First-principles data

PBE+D3(BJ) gives SrInGe [Pnma] a density of states within about 0.4 eV of the Fermi energy of 0.350 states/eV per atom.
PBE gives MnCoNi2 [Pmmm] a density of states within about 0.4 eV of the Fermi energy of 1.211 states/eV per atom and a largest local spin magnetic moment μ_spin of 2.815 Bohr magnetons.
PBEsol predicts that GeTaCSn [P3m1] (at 6 GPa) has a density of states within about 0.4 eV of the Fermi energy of 0.466 states/eV per atom.
r2SCAN gives InB5P6 [Cm] a density of states within about 0.4 eV of the Fermi energy of 0.064 states/eV per atom.